Simulation summary

| compound | symmetry | method | remark | net magnetization [μB per atom] |
|---|---|---|---|---|
| Cs2KCl | R-3m, No. 166 | GGA-PBE | - | 0.00 |
| Li2Mn2OSe2 | I4/mmm, No. 139 | r²SCAN | - | 0.00 |
| rhombohedral LaAlO3 | - | HSE | - | 0.00 |
| KPrP4O12 | P21 | r²SCAN | 4f moments left out | 0.00 |